Calculated properties

wet-etch step in which aqueous HF2⁻ breaks the Si-Ge bond of the SiGe cluster model Si(GeH3)2(OH)-GeH3, 3 added explicit waters, c(etchant) = 1 mol/L, along the associative path
functional: r²SCAN-D4/SMD//B3LYP-D4
remark: this method missed its lab check; the change with temperature is unreliable; ωB97M-V's barriers for Ge and SiGe are far above those from measured etch rates
log10 of the reaction rate per bond in 1/s from the Eyring equation at 80 °C with 1 M etchant: 3.3

aqueous reaction of HF2⁻ and NH4⁺ with Si(NHSiH3)3-NH2 (a model cluster for Si3N4) that breaks the Si–N bond, 3 additional explicit water molecules, 1 M preassociated etchant, associative pathway
functional: PBE0-D3(BJ)/SMD//B3LYP-D4
remark: this method missed its lab check; the change with temperature is unreliable; ωB97M-V's Si-N barriers are far below those from measured etch rates
log10 of the per-bond transition state theory rate in s⁻¹ at 80 °C with 1 M preformed etchant complex: 6.0

rupture of the Si–N bond of Si(NH2)3-N(SiH3)2 (a model cluster for silicon nitride) by a water molecule with the aid of ethane-1,2-diamine in aqueous solution, 3 added explicit waters, c(etchant) = 1 mol/L, along the associative path
functional: PBE0-D3(BJ)/SMD//B3LYP-D4
remark: this method missed its lab check; the change with temperature is unreliable; probably overstates the barrier, as another protonated group would leave first; ωB97M-V's Si-N barriers are far below those from measured etch rates
log10 of the reaction rate per bond in 1/s from the Eyring equation at 80 °C with 1 M etchant: 0.8

In–O bond cleavage in In(OH)F(H2O)-OIn(OH)2(H2O) (a cluster model of In2O3) by H2O2 in aqueous solution with the reagent's O–O bond left intact, pathway with the entering group first bound to the metal, at 1 M etchant with 3 more explicit waters
functional: LC-ωPBE-D3(BJ)/SMD//B3LYP-D4
remark: this method missed its lab check; the change with temperature is unreliable; the metal has fewer neighbors than in many solids, so may react far more easily than its film; the metal may hold too few waters; ωB97M-V's barriers on metals are below measured ones; forms with a further bridge, which can be much lower, were left out
log10 of the reaction rate per bond in 1/s from the Eyring equation at 80 °C with 1 M etchant: 5.1